Calculated properties

At the LAK level, a 2D sheet of ScSb3Se4Te2 (+1% uniaxial strain in its plane, at right angles to a shortest lattice vector) (remark: doubtful) shows a CBM depth below vacuum of 4.58 eV.

According to LDA, a 2D sheet of Zr2S3Se has a CBM depth below vacuum of 5.52 eV.

According to r²SCAN, a 2D sheet of TiCl3 (titanium trichloride) has a CBM depth below vacuum of 5.10 eV.

According to HSE06, a sheet of CdBr2 has a CBM depth below vacuum of 3.71 eV.